First-principles data

CrRh7Se36Cl24 [P1] | r²SCAN+rVV10 | bulk modulus 17 GPa
BaGd2ZnO5 [Pnma] | r2SCAN | bulk modulus 133 GPa
Sr8AuBi5 [I-4] | r²SCAN+rVV10 | bulk modulus 32 GPa
AgCd2InS4 [Pmn2_1] | r2SCAN | bulk modulus 59 GPa
Sc5TeSe4 [Immm] | r2SCAN | bulk modulus 83 GPa
CaNi3Sb2 [C2/m] | r2SCAN | bulk modulus 103 GPa
inverse perovskite Sc3AlC | PBEsol | bulk modulus 106 GPa
α-CeC2 | r²SCAN+rVV10 | bulk modulus 85 GPa
La2Rh3Ga [R-3m] | r2SCAN | bulk modulus 121 GPa
GdGaAl [P-6m2] | r2SCAN | bulk modulus 72 GPa
LiNbF6 [R-3] | r²SCAN+rVV10 | bulk modulus 21 GPa
HfTi2N [C2/m] | r2SCAN | bulk modulus 154 GPa
ilmenite NaSbO3 [R-3] | r²SCAN+rVV10 | bulk modulus 89 GPa
Rb2SrNb2O7 [I4/mmm] | r2SCAN | bulk modulus 93 GPa
Fe3Rh4Si [I4/mmm] | r2SCAN | bulk modulus 220 GPa
Y2Pd6Sn [P-3m1] | r²SCAN+rVV10 | bulk modulus 134 GPa
InZr4Te8 [R-3m] | r²SCAN+rVV10 | bulk modulus 24 GPa
GdVO3 [Pnma] | r²SCAN+U | bulk modulus 194 GPa
La2SnSe5 [Pbam] | r²SCAN+rVV10 | bulk modulus 71 GPa
HfTiPd6 [P6_3/mmc] | r2SCAN | bulk modulus 196 GPa
Ti3Nb2B6 [Cmmm] | r2SCAN | bulk modulus 248 GPa
Sn5S7 [C2/m] | r²SCAN+rVV10 | bulk modulus 39 GPa
NiGa2Se4 [P-3m1] | r2SCAN | bulk modulus 28 GPa
Pd7AgAs2 [I4/mmm] | r2SCAN | bulk modulus 152 GPa